PBEsol run on orthorhombic Fe1 Mn1 Ni2 (Pmmm), (001)-plane biaxial strain: -1% finished: density of states within about 0.4 eV of the Fermi level = 0.967 states/eV per atom, largest spin moment on one atom = 2.716 μB, energy relative to the unstrained cell = 3.271 meV/atom, mean in-plane stress, positive in tension = -4.475 GPa
optB88-vdW run on trigonal Fe1 Mn1 Ni9 Pt1 (P3m1) finished: density of states within about 0.4 eV of the Fermi level = 1.127 states/eV per atom, spin polarisation near the Fermi level = -41.64 %, largest spin moment on one atom = 3.444 μB
PBEsol run on monoclinic Hf1 N4 Zr3 (C2/m), +2.4% uniaxial deformation along [100] finished: density of states within about 0.4 eV of the Fermi level = 0.320 states/eV per atom, energy relative to the unstrained cell = 6.864 meV/atom, uniaxial stress, positive in tension = 7.875 GPa
PBEsol run on tetragonal iron (I4/mmm) finished: density of states within about 0.4 eV of the Fermi level = 1.317 states/eV per atom, largest spin moment on one atom = 1.565 μB [measured: Fe (γ (fcc)): ordered moment 0.7 μB (for Fe, precipitates in fcc copper, 1.5-4.6 K, neutron diffraction)]
PBEsol run on NiCu8Pt3 (I-4m2) (remark: doubtful) finished: density of states within about 0.4 eV of the Fermi level = 0.580 states/eV per atom
optB88-vdW run on orthorhombic O4 Pt1 Rh1 (Pmmm), (001)-plane biaxial strain: -2.4% finished: density of states within about 0.4 eV of the Fermi level = 0.518 states/eV per atom
TPSS run on hexagonal Mo5 N8 W3 (P-6m2), 10 GPa finished: density of states within about 0.4 eV of the Fermi level = 0.370 states/eV per atom
SCAN run on monoclinic Pb1 Si2 (Cm), keeping the SnSi2 lattice finished: density of states within about 0.4 eV of the Fermi level = 0.152 states/eV per atom
PBE+D3(BJ) run on hexagonal Mo1 Nb1 S2 Se2 (P-6m2) finished: density of states within about 0.4 eV of the Fermi level = 0.401 states/eV per atom, energy relative to the P3m1 order with 40% unlike pairs = 4.086 meV/atom
r²SCAN+rVV10 run on monoclinic S8 Sn3 V1 (P2/m) finished: density of states within about 0.4 eV of the Fermi level = 0.270 states/eV per atom, spin polarisation near the Fermi level = 66.12 %, largest spin moment on one atom = 1.165 μB
r²SCAN run on monoclinic Ge4 Ni7 Pd1 Si4 (Pm), +1.6% uniaxial deformation along [001] finished: density of states within about 0.4 eV of the Fermi level = 0.301 states/eV per atom, energy relative to the unstrained cell = 1.231 meV/atom, uniaxial stress, positive in tension = 1.989 GPa
PBE run on tetragonal Cu9 Ni1 Pt2 (P4/mmm), strained +1.2% in shear between [001] and [100] (remark: doubtful) finished: density of states within about 0.4 eV of the Fermi level = 0.467 states/eV per atom
PBE run on rhombohedral As1 Ba1 Co2 O8 P1 (R3) (remark: doubtful) finished: density of states within about 0.4 eV of the Fermi level = 0.327 states/eV per atom, spin polarisation near the Fermi level = -99.59 %
LDA run on rhombohedral N3 V1 W2 (R32), (0001)-plane biaxial strain: -1.2% finished: density of states within about 0.4 eV of the Fermi level = 0.466 states/eV per atom, energy relative to the unstrained cell = 7.124 meV/atom, mean in-plane stress, positive in tension = -10.16 GPa
r²SCAN run on CoNiSi4 (C2/m), -2.4% biaxial strain in the (001) plane, other dimensions held finished: density of states within about 0.4 eV of the Fermi level = 0.154 states/eV per atom
PBEsol run on trigonal Co6 Ga2 Mn3 Sn1 (P-3m1) finished: density of states within about 0.4 eV of the Fermi level = 0.554 states/eV per atom, largest spin moment on one atom = 2.852 μB
PBEsol run on HfMo2N3 (P63/mmc), +1% biaxial strain in the (11-20) plane finished: density of states within about 0.4 eV of the Fermi level = 0.337 states/eV per atom, energy relative to the unstrained cell = 4.335 meV/atom, mean in-plane stress, positive in tension = 6.914 GPa
r²SCAN run on orthorhombic Al1 B2 In3 N6 (Amm2) (remark: doubtful) finished: density of states within about 0.4 eV of the Fermi level = 0.376 states/eV per atom
r²SCAN run on monoclinic Al1 Ga3 In2 P6 (Cm) (remark: doubtful: the average over energy may be far from the value at the Fermi level itself, and can even change the other way) finished: density of states within about 0.4 eV of the Fermi level = 0.228 states/eV per atom
LDA run on B13N2 (R-3m) finished: density of states within about 0.4 eV of the Fermi level = 0.180 states/eV per atom
PBEsol run on trigonal N4 Nb1 Ta2 Ti1 (P3m1) finished: density of states within about 0.4 eV of the Fermi level = 0.306 states/eV per atom
AM05 run on HfTi2VO8 (P2) (remark: doubtful) finished: density of states within about 0.4 eV of the Fermi level = 0.271 states/eV per atom, spin polarisation near the Fermi level = 91.11 %
PBEsol run on tetragonal Eu1 La1 O8 P2 (I-4m2), (110)-plane biaxial strain: -1% finished: density of states within about 0.4 eV of the Fermi level = 0.707 states/eV per atom, spin polarisation near the Fermi level = 94.71 %, largest spin moment on one atom = 6.017 μB, energy relative to the unstrained cell = 1.348 meV/atom, mean in-plane stress, positive in tension = -1.530 GPa
GFN1-xTB (tight binding) run on trigonal C4 Ge4 Si7 Sn1 (P3m1) finished: density of states within about 0.4 eV of the Fermi level = 0.171 states/eV per atom, elastic constant C11 = 152.9 GPa, elastic constant C12 = 66.77 GPa, elastic constant C13 = 20.01 GPa, elastic constant C33 = 122.1 GPa, elastic constant C44 = -51.32 GPa